| Crystal | Symmetry | System | Method | Formation energy [eV] |
|---|---|---|---|---|
| La<sub>3</sub>FeGa<sub>3</sub>Ge<sub>2</sub> (lanthanum iron gallium germanide) | P31m, #157 | neutral H in an interstitial position, 27-atom cell, from the pure elements | PET-OMat-S (machine-learned potential) | -0.21 |